rev-vdW-DF2 predicts that InSbS3 (Cmc21, orthorhombic) has a volume per atom of 23.9 Å³ per atom.
DFT-r2SCAN gives the (110) facet of Fe5Co4 (I4/mmm, tetragonal) a work function of 4.90 eV.
DFT-r2SCAN predicts that TiAl3 (I4/mmm) has a transport spin polarization (negative if minority spins dominate) of 0.00 %, a minimum plasma frequency over all directions of 2.26 eV, a ħω_p (largest principal component) of 3.77 eV, a resistivity–mean free path product of 21.4 10⁻¹⁶ Ω m², a best-axis ρλ product of 17.0 10⁻¹⁶ Ω m² and a resistivity scaling figure of merit ρ0 × λ (worst axis) of 44.2 10⁻¹⁶ Ω m².
r2SCAN+rVV10 predicts that the (001) surface of Sb2OF8 (P2/c) has an ionization potential of 10.34 eV.
DFT-r2SCAN gives Y3HfGa12 (P4/mmm) a mass density of 7.18 g/cc, a decomposition energy (negative if stable) of 48 meV/atom, a cohesive energy per atom of 3.80 eV per atom and an electronic density of states at the Fermi level N(EF) of 0.36 per eV per atom.
the study of a defect (r2SCAN, against HSE06's band edges) gives the F interstitial in wurtzite CdTe (P63mc, hexagonal) a defect formation energy at mid-gap under the most favorable growth conditions of 0.75 eV and an interstitial E_f at EF = Eg/2 (elemental chemical potential) of -2.43 eV.
r2SCAN+U gives Ba2Cr2Ti4O13 (C2/m, monoclinic) a mass density of 4.89 g/cc and a decomposition energy (negative if stable) of 1 meV/atom.
DFT-r2SCAN gives the (21-1) facet of Gd2ZrO5 (P21/c, monoclinic) an ionization potential of 6.09 eV.